Simulation summary

Task: estimate the B2GP-PLYP-D3(BJ)//ωB97X-D3(BJ) result for the gas-phase DEA reaction GeCl3(OH) + e⁻ → GeCl2(OH) + Cl⁻ (remark: not checked against measurements).
Answer: reaction threshold energy from thermochemistry at 0 K 0.35 eV

Task: estimate the PBEsol ΔSCF on r2SCAN+rVV10 geometries result for an O atom (bonded to H and S) of intact adsorbed MeSO3H on clean Cu(111) surface (coverage 1.14 per nm²) (remark: not checked against measurements).
Answer: core-level O 1s binding-energy shift (relative to O bonded to H and S in gaseous MeSO3H, after adding the adsorbate-free surface's work function) -2.21 eV

Q: What does PBE0-D3(BJ) give for the gas-phase reaction AsH2(NMe2) → AsH2 + NMe2?
A: The As-N bond length to the leaving ligand in the reactant is 1.851 Å, the total Wiberg-Mayer bond order to the leaving ligand is 0.93, the inverse compliance constant of the breaking bond is 291 N/m, the total Bader charge of the departing ligand in the reactant complex is -0.46 e and the bond snapping energy (electronic, unrelaxed fragments) is 233 kJ/mol.

Q: What does transition-state theory on r2SCAN+rVV10 give for the reaction Si-CH3 + H2O → Si-OH + CH4 of one molecule with one Si-CH3 bond in porous organosilicate glass (SiCOH) with two methyl groups to three Si (modelled as Si27C18O45H54) (at one 1.84 Å bond picked for a low product, with the attacked Si bonded to 3 O and 1 C, and the leaving C to 3 H and 1 Si at angles of 110°, 111° and 111° to the bond) (remark: not checked against measurements; the glass is a bond-switching model; no tunnelling or back reaction)?
A: The log10(A/s⁻¹) at 900 °C (ZPE term included in A) is 12.1.

Q: What does DFT (r2SCAN) give for an O atom (neighbours Ga at 1.89 Å (which has 4 O), Ga at 1.97 Å (4 O), In at 2.16 Å (4 O); 2.27 Å from the defect) at an O vacancy (charge +2; the missing O was bonded to 2 In and 1 Ga; nearest metals Ga at 2.1 Å, In at 2.4 Å, In at 2.8 Å, Ga at 3.5 Å and In at 3.8 Å) in amorphous InGaZnO4 (cooled at 270 K/ps) (remark: such values missed their lab check; a learned potential made the glass; includes a lasting rearrangement of the glass)?
A: The C_Q(¹⁷O) is 3.52 MHz and the electric field gradient asymmetry parameter is 0.55.

Q: What does DFT (PBEsol) give for lanthanum-doped wurtzite AlN (16.7% of cation sites) ((0001) film at -1% biaxial strain, one quasi-random Al40La8N48 cell) (remark: not checked against measurements)?
A: The longitudinal acoustic velocity along c (open circuit) is 8.56 km/s.

Task: estimate the HSE06 ΔSCF on r2SCAN+rVV10 geometries result for an N atom (bonded to 2 H and N) of gaseous 1,1-dimethylhydrazine (Me2NNH2) (isolated molecule).
Answer: E_B(N 1s) (E_vac = 0, calibrated to one experimental line) 405.56 eV and N 1s BE shift from N with 3 bonded H neighbors in NH3 vapor 0.04 eV

Task: estimate the optB86b-vdW on r2SCAN geometries result for a Mo-for-Al substitution in Al3Sc in Pm-3m, #221 (remark: not checked against measurements).
Answer: defect formation energy of dissolved Mo, chemical potentials fixed by bulk Mo and bulk Al 0.90 eV